Al substituting for Ru at the Σ7 (321)[$\bar{1}$11] symmetric tilt grain boundary in CsCl-type RuAl, minimum-energy site, area per antisite 1.00 nm² by DFT (r2SCAN) => nearest-neighbour Al-Al distance of the antisite atom 2.54 Å, shortest Al-Ru interatomic distance around the antisite 2.60 Å, net Bader charge of the antisite Al 1.22 e, Voronoi polyhedron volume, Al antisite 13.5 Å³